With GGA-PBEsol, we obtain for intermetallic WFe2Zn in P4/mmm, no. 123 a bulk modulus of 201 GPa. With MACE-MPA-0 (machine-learned potential), we obtain for intermetallic Ru3RhPt2 in P3m1, no. 156 a bulk modulus of 276 GPa.